Computed values

Formula & Symmetry & System & Functional & Frequency of the lowest Γ-point optical mode (negative values denote imaginary frequencies) [cm⁻¹] & Relative permittivity εr (electronic contribution, averaged over directions) & Long-wavelength refractive index n∞ averaged over polarisation directions \\
\hline
HfZrSi2O8 & I-4m2 & +2.4% uniaxial strain along [100], other dimensions held & DFT-PBE & 155.4 & 4.049 & 2.012 \\